Calculated properties

The etch step (*Ge)SiF3 + F2(g) → *GeF + SiF4(g) (F2 breaking the last Si-Ge back bond; once the site has reacted with 2 F2; Ge in place of two of the site's Si neighbours) on Si(100)-(2×1), with one F on each dimer atom (1.18 nm² cell) was studied in r²SCAN+rVV10, where its zero-point energy correction to the reaction energy, from separated reactants to separated products equals 0.05 eV.
Within r²SCAN+rVV10, the reaction Si-O + NH3 → Si-NH2 + H-O of one molecule with one Si-O bond in organosilicate glass (SiCOH) with one methyl group to each Si (modelled as Si22C22O33H66) (at one 1.63 Å bond picked for a low transition state, with the attacked Si bonded to 3 O and 1 C, and the leaving O to 2 Si at an angle of 140° to the bond) (remark: the glass is a bond-switching model) is found to have a reaction-energy zero-point correction ΔZPE (free gas and pristine glass as reference) of 0.08 eV.
The etch step *NbBr3 + *Br → NbBr4(g) (the Nb is an adatom, and takes Br from the terrace) on Nb(110) with 3.3×10¹⁴ cm⁻² Br adsorbed on the terrace (cell area 1.23 nm²) was studied in r²SCAN+rVV10 (remark: other bonds change too; the open-shell product is less sure), where its ZPVE correction to the reaction energy to the isolated products equals -0.03 eV.
The etch step HF(g) → F (on 3 Y) + H (on 1 O) (HF splitting its H-F bond, starting over Y and O) on bare bixbyite Y2O3(111) (1.94 nm² cell) was studied in r²SCAN+rVV10, where its change in zero-point energy from the separated reactants to the product equals 0.07 eV.
Within r²SCAN+rVV10, the reaction GeH4(g) → GeH3* + H* (dissociative adsorption; GeH3 goes to the Si atom and H to the As atom) at the two atoms of one dimer (bare Si and bare As) on clean Si(001)-2×1 (2.36 nm² cell) (remark: other bonds change too; the product isn't quite the equation's) is found to have a zero-point correction to ΔE_rxn, from the separated reactants to the product of -0.01 eV.
The etch step O3(g) → O (on 2 Ru) + O2 (on 2 Ru) (O3 breaking its O-O bond) on bare Ru(10-10) (0.92 nm² cell) was studied in r²SCAN+rVV10 (remark: r2SCAN+rVV10's magnetism here may be an artefact), where its change in zero-point energy from the separated reactants to the product equals 0.03 eV.
Within r²SCAN+rVV10, the etch step *Mg + *OH + HCl(g) → *Mg-Cl + H2O(g) (HCl turning OH into H2O) on hydroxylated MgO(111), with 13.1 bridging OH per nm² (in-plane cell area of 0.91 nm²) is found to have a zero-point energy correction to the reaction energy from separated reactants to separated products of 0.06 eV.
Within r²SCAN+rVV10, the etch step *HfF5 + *O + HF(g) + HF(g) → *HfF5-F + *O-H + HF(g) (HF splitting its H-F bond over HfF5 and O, with a second HF as the proton's relay) on HfO2(-111) (monoclinic, fluorinated surface, 18.3 F/nm²) (cell area 1.31 nm²) (remark: other bonds change too; the product isn't quite the equation's; the surface is metastable, as it has a lower form) is found to have a zero-point energy correction to the reaction energy, from separated reactants to separated products of 0.12 eV.
The reaction C2H4(g) → C2H4* (addition to dangling bonds; one C atom bonds to each site) at two top atoms that surface each other across a trough (bare Si and bare C) on otherwise H-covered 4H-SiC(11-20) (surface supercell of 1.07 nm²) was studied in r²SCAN+rVV10, where its zero-point correction to ΔE_rxn, from the separated reactants to the product equals 0.19 eV.
Within r²SCAN+rVV10, the reaction NH2* + aniline → NHPh* + NH3 (surface group's replacement) on amorphous Si2N2O with 1.7 NH2, 3.4 OH and 3.4 NH per nm² (simulation cell of area 1.18 nm²) (remark: its edge-sharing tetrahedra may be unusually reactive; one patch of a glass that a learned potential made) is found to have a zero-point energy correction to the reaction energy (separated reactants to separated products) of -0.07 eV.
Within r²SCAN+rVV10, the reaction Al-O + HF → Al-F + H-O of one molecule with one Al-O bond in amorphous HfAl2O5 (at one 1.84 Å bond picked as typical, with the attacked Al bonded to 6 O, and the leaving O to 3 Al at angles of 98° and 105° to the bond) (remark: a learned potential made the glass; other bonds change too; the molecule splits at another bond first; the attacked bond doesn't fully break) is found to have a reaction-energy zero-point correction ΔZPE (free gas and pristine glass as reference) of 0.13 eV.
Within r²SCAN+rVV10, the reaction Si-O + HF → Si-F + H-O of one molecule with one Si-O bond in amorphous phase of Al2SiO5 (one scissile bond (1.57 Å, chosen for a low TS), attacked Si center bound to 4 O, leaving-group O to 1 Si and 1 Al at 121° to the scissile bond) (remark: a learned potential made the glass; other bonds change too; the attacked bond doesn't fully break) is found to have a reaction-energy zero-point correction ΔZPE (free gas and pristine glass as reference) of 0.11 eV.